DFT-PBEsol predicts that CuScS2 in P3m1, trigonal (temperature: 300) has a largest principal value of the PBEsol BTE lattice thermal conductivity tensor at 300 K of 6.00 W/m-K, a lattice thermal conductivity along the least conductive direction at 300 K (BTE, PBEsol) of 4.41 W/m-K, a lattice thermal conductivity anisotropy κ_max/κ_min at 300 K (PBEsol, BTE) of 1.36, an orientation-averaged κ_ph at 300 K with all elements monoisotopic, from PBEsol Boltzmann transport of 5.50 W/m-K, a mean relative phonon linewidth at 300 K (BTE, PBEsol) of 2.6 % and a Λ_50 (PBEsol phonon BTE, 300 K) of 59.8 nm.

r²SCAN+rVV10 predicts that NaGeSbTe3 in P3m1, trigonal has a magnetic moment of 0.00 Bohr magnetons per atom.